Computed values

r2SCAN+rVV10//rev-vdW-DF2 run on reaction RuO(dmbd)* → Ru(dmbd)* + O* on Ru(10-15), dmbd: 2,3-dimethylbutadiene (remark: the same calculation in rev-vdW-DF2 missed its lab check; the barrier may be too low, as DFT didn't follow the whole path) finished: activation energy from the adsorbed reactant = 0.46 eV
transition-state theory on optB88-vdW//r2SCAN+rVV10 run on H-passivated Si(100)-2×1 with each dimer atom bonded to one H, reaction SiCl4 → SiCl3* + Cl* (opening one of the surface's Si-Si bonds), 1.18 nm² cell, gas at 10 Pa (remark: r2SCAN+rVV10 missed its lab check on sticking probabilities; other bonds change too; with estimated vibrations) finished: log10 of the net rate per site in s⁻¹ at 150 °C, ignoring competing reactions = -19.3, log10 of the net rate per site in s⁻¹ at 250 °C, ignoring competing reactions = -15.5, log10 of the net rate per site in s⁻¹ at 350 °C, ignoring competing reactions = -13.0, log10 of the net rate per site in s⁻¹ at 450 °C, ignoring competing reactions = -11.1
PBEsol (partly with r2SCAN force constants) + T-matrix and Boltzmann transport run on 4H-SiC in P63mc, V on Si's site, 4H polytype, quasi-cubic (k) Si site, charge -1, 2 unpaired electrons, no free-carrier scattering, 1e20 defects/cm³, averaged over directions (remark: the same calculation in r2SCAN missed its lab check on dopants that give free carriers; leaves out scattering by the defect's spin or reorientation; from a small supercell, whose images affect the defect strongly; sensitive to a small gap between the defect's levels) finished: phonon thermal conductivity at 300 K with the defect's mass mismatch but unchanged force constants = 304 W m-1 K-1
HSE06-D3//r2SCAN+rVV10 run on atomic Cl adsorbed on α-cristobalite SiO2(101) with 4.9 Si-CH3 per nm², coverage 0.61 per nm² (remark: not checked against measurements; at best metastable, as a reacted form is lower in r2SCAN+rVV10) finished: adsorption energy, defined as E(adsorbate/surface) − E(surface) − E(free adsorbate) = -0.24 eV, adsorption energy relative to ½ Cl2 = 1.08 eV
r2SCAN with semicore states run on amorphous mixed oxide of indium, gallium and zinc in the atomic proportions 2:2:1, O atom (bonded to 2 In and 1 Ga at 1.83 to 2.15 Å), defect-free, quenched sample 4 (remark: such values missed their lab check; a learned potential made the glass) finished: nuclear quadrupole coupling constant C_Q of ¹⁷O = -4.63 MHz
rev-vdW-DF2 run on SiCl2N(CH3)2(ads) → SiClN(CH3)2(ads) + Cl(ads) on Si-terminated Mo3Si(110) finished: Si-Cl bond length in the transition state (breaking bond) = 2.67 angstrom, imaginary frequency of the transition state (magnitude, rigid slab) = 95 cm-1, net atomic Bader charges summed over the adsorbate in the transition state = -0.52 e, ZPE correction to Ea,fwd = -0.02 eV
RPBE//r2SCAN+rVV10 run on clean InN(0001)-(2×2) surface with In adatoms, reaction H2(g) → H* + H* (dissociative adsorption; H goes to the In adatom and H to the In rest atom) at an adatom and the nearest rest atom (bare In and bare In), 1.30 nm² cell (remark: not checked against measurements; its electronic state is in doubt) finished: E_ads before reaction (negative = bound) = 0.08 eV
ωB97M-V//ωB97X-D3(BJ) run on gaseous ZnMe(dmp), name: (3-dimethylaminopropyl)(methyl)zinc (remark: not checked against measurements) finished: vertical ionisation energy (VIE) = 8.23 eV, first adiabatic ionization energy = 7.23 eV
r2SCAN with semicore states run on amorphous mixed oxide of indium, gallium and zinc in the atomic proportions 1:1:4, Zn atom (bonded to 5 O at 1.96 to 2.44 Å), defect-free, quenched sample 2 (remark: such values missed their lab check; a learned potential made the glass) finished: C_Q(⁶⁷Zn) = 26.4 MHz
RPBE//r2SCAN+rVV10 run on initially clean AlN(10-10) after adsorption of 4.3 Cl atoms per nm², 0.93 nm² cell (remark: a rebuilt layer, which a real surface needn't reach) finished: shift of the vacuum level from the unmodified surface, relative to the potential deep in the slab = 1.64 eV
HSE06 (partly with r2SCAN force constants) + T-matrix and Boltzmann transport run on β-Ga2O3 in C2/m, no. 12, S replacing O (SO), threefold (two octahedral Ga neighbors) O site, neutral, averaged over directions (remark: the same calculation in r2SCAN missed its lab check) finished: n_defect for a 10% reduction in κL at 300 K = 1.6e+20 per cm³
r2SCAN with HSE06 band edges run on ordered Sc0.125Al0.875N in Cm, no. 8, Cl interstitial (Cl_{i}), an ordered alloy (remark: a lower state may be missing; not converged with the cell's size) finished: zero-phonon line for hole capture in charge state -1 = 3.06 eV, E_rel (h⁺ capture at q = -1) = 0.94 eV, mean phonon energy ħω for hole capture at q = -1 = 65 meV, lower bound on the HR factor for hole capture at charge -1 = 14.5, classical barrier for nonradiative hole capture in charge state -1 = 1.18 eV, free-to-bound emission linewidth at 300 K (hole capture in charge state -1) = 0.63 eV
r²SCAN run on amorphous In-Ga-O with In:Ga = 1:1, O atom (neighbours Ga at 1.88 Å (which has 5 O), Ga at 2.05 Å (5 O), In at 2.10 Å (5 O), In at 2.37 Å (6 O)), defect-free, quenched sample 3 (remark: not checked against measurements; a learned potential made the glass) finished: initial-state chemical shift of the O 1s binding energy from its mean in the defect-free film = 0.09 eV
r2SCAN+rVV10 run on isolated Ir_ad on H:Ge(100)-(2×1) (one Ge–H bond per dimer atom), including any reaction with the surface (remark: this method missed its lab check; it reacts with the surface, and a lower structure may well be missing) finished: binding energy relative to the free atom (positive = bound) = 5.14 eV
r2SCAN+rVV10 run on wurtzite ZnO(0001), hydroxylated at 5.6 bridging OH per nm², with Br substituted for 5.5 OH per nm², 1.08 nm² cell (remark: the polar slab has an unscreened field) finished: number of cleaved back bonds in the supercell = 0.0
PBE0-D3(BJ) on r2SCAN+rVV10 geometries run on a-MgSiO3, reaction Mg-O + H2O → Mg-OH + H-O of one molecule with one Mg-O bond, at one 1.99 Å bond picked as typical, with the attacked Mg bonded to 5 O, and the leaving O to 1 Si and 2 Mg at angles of 121° and 145° to the bond (remark: barely checked against measurements; a learned potential made the glass; other bonds change too; probably about 0.2 eV too low, to judge by coupled cluster on molecules; the search is unsure in glasses with a metal; the attacked bond doesn't fully break; the product is barely a minimum) finished: transition-state energy relative to the gas-phase molecule and pristine glass = 0.49 eV